Simulation summary

formula  space group  case  functional  remark  result
CuAlSTe  Cc  (010) surface plane, film 4.0 angstroms in thickness  N12  -  EA 2.9 eV
cubic perovskite BaMoO3  Pm-3m  germanium atom occupying a molybdenum lattice site (Ge(Mo)), with 14.3% germanium  WC  -  DOS near EF (about ±0.4 eV) 0.336 states/eV per atom
Fe3RuAl12 intermetallic  Amm2  -  GGA-PBEsol  -  E_f -0.4 eV/atom
MgLa9Sn2  P4/mmm  neutral Mg-on-La antisite (site 2 of 4), 24-atom cell  GGA-PBEsol  -  DOS near EF (about ±0.4 eV) 1.227 states/eV per atom
CoNiCu4 intermetallic  P3m1  (11-20) surface plane, film 7.5 angstroms in thickness  BEEF-vdW  -  net magnetization 0.4 μ_B/atom
Bi2Sb4SeTe8  Cm  ultrathin sheet, 2L  rVV10  -  calculated energy band gap 0.4 eV
Ga2Al3P3Sb2  Imm2  neutral gallium on the phosphorus site (Ga(P)) (next to 4 Al), supercell of 30 atoms  TASK  doubtful  net μ_spin per cell 0.293 Bohr magnetons; maximum spin magnetic moment on a single atom 0.086 Bohr magnetons
Ta2PtAl3  R-3m  neutral Pt vacancy, 24-atom cell  r²SCAN  -  DOS near EF (about ±0.4 eV) 0.475 states/eV per atom
Mg2Y3In intermetallic  P-3m1  (10-10) surface plane, film 9.1 angstroms in thickness  HSE06  -  calculated energy band gap 0.0 eV
Hf5C3Sn2  C2/m  neutral Sn vacancy, 30-atom cell, from the pure elements  PET-OMAD-S (machine-learned potential)  -  E_form 2.4 eV
Yb7Au3 intermetallic  P63mc  calcium atom occupying an ytterbium lattice site (Ca(Yb)) (site 1 of 3), substituted fraction x = 1/28  r²SCAN  -  cell length a 10.15 Å; unit cell dimension c 6.392 Å; ⟨dNN⟩ (dopant site, 3-fold coordination) 2.968 Å; ΔV/V (per-atom volumes) 0.358 %
strontium calcium magnesium oxide SrCa2Mg3O6  C2/m  -  SevenNet-l3i5+D3(BJ) (machine-learned potential)  -  E_f -2.8 eV/atom
iron aluminum silicide Fe3Al2Si  P63/mmc  (10-10) surface plane, film 12.4 angstroms in thickness  r²SCAN  -  net magnetization 1.0 μ_B/atom
NiCu intermetallic  I41/amd  -  HSE06  -  DOS near EF (about ±0.2 eV) 0.358 states/eV per atom; average Fermi velocity 3.754 10⁵ m/s
AuPd2InSn2 intermetallic  P-3m1  (11-20) surface plane, film 9.1 angstroms in thickness  optPBE-vdW  doubtful: it includes the strain energy of another functional's geometry  surface formation energy 0.7 J m-2
CdHg2S2Se  C2  chlorine atom occupying a selenium lattice site (Cl(Se)), substituted fraction x = 1/4  rVV10  -  substitution energy -0.1 eV